Computed values

DFT (PBEsol) run on Ge1 Pb1 Si1 Sn1 (Pmm2), (3,3) superlattice (remark: doubtful: the k-mesh, or the interpolation on it, may be too coarse) finished: density of states within about 0.4 eV of the Fermi level = 0.097 states/eV per atom